DFT results

1. aqueous conversion of [Y(NH3)(H2O)7]³⁺ (square antiprismatic, singlet) to [Y(NH3)(H2O)6]³⁺ (capped trigonal prismatic, singlet), balanced by liquid water: ωB97M-V/SMD//B3LYP-D4 with no outer waters (remark: not checked against measurements) standard Gibbs energy difference (products − reactants) at 25 °C 11.6 kJ mol⁻¹